With HSE06, we obtain for Lu₂Ba₂O₅ in C2/m a heat of formation of -3.18 eV atom⁻¹.
With r²SCAN, we obtain for the (010) facet of RhSr₂BaO₅ in Immm (film thickness 5.9 Å) a surface energy γ of 1.37 J m-2.
With MS1, we obtain for AgCu2BiF8 in I-4 a maximum spin magnetic moment on a single atom of 0.768 Bohr magnetons.
Calculations on ordered AlP₀.₂₅As₀.₇₅ in P3m1 with PET-OMat-S (machine-learned potential) yield an isotropic shear modulus μ (Hill approximation) of 41.31 GPa, an aggregate Young's modulus Y (VRH) of 103.2 GPa, a stiffness matrix element C11 of 128.3 GPa, a stiffness matrix element C12 of 44.85 GPa, a stiffness matrix element C13 of 31.21 GPa and a stiffness matrix element C33 of 145.2 GPa.
Calculations on the (110) surface of Ti4InGa in C2/m (11.4 Å film) with r2SCAN+SOC yield an electronic density of states near the Fermi level (within about 0.2 eV) of 0.965 states/eV per atom.
Calculations on the (110) facet of AgPtZrMg in F4̄3m (film thickness 7.0 Å) with HSE06 yield an electronic density of states near the Fermi level (within about 0.2 eV) of 0.513 states/eV per atom.
Calculations on a substitutional Se impurity at the Te site in Cd₃BeTe₄ in P4̄3m (1 in every 16 substituted) with TASK yield a calculated largest spacing between adjacent energy levels near the Fermi level of 2.401 eV and a calculated highest occupied to lowest unoccupied eigenvalue gap of 2.401 eV.
With r²SCAN, we obtain for Ti substituting for Zr (17-fold site) in Zr5CoSb3 in P63/mcm (1 in 20) a length of lattice vector a of 8.601 angstrom, a cell parameter along the c axis of 5.763 angstrom, a mean distance between the dopant and its 2 nearest neighbours of 2.434 angstrom and a relative variation of the volume per atom of -0.721 %.
With PET-OMat-S (machine-learned potential), we obtain for GaZn₄Ca₅ in P4/mmm (remark: without LO-TO splitting) a maximum zone-center phonon frequency (no LO-TO splitting) of 171 cm-1.
With MS0, we obtain for the (100) facet of MgRb₂HF₃ in Immm (film thickness 6.1 Å) a calculated minimum direct energy gap of 4.199 eV.
Calculations on the (001) surface of celestine (SrSO4) in Pnma (10.3 Å film) with HSE06 yield a valence band maximum below the vacuum level of 8.14 eV.
Calculations on CuCsF₃ in P4/mbm with PBEsol (remark: doubtful) yield a volume per atom of 16.3 Å³ per atom.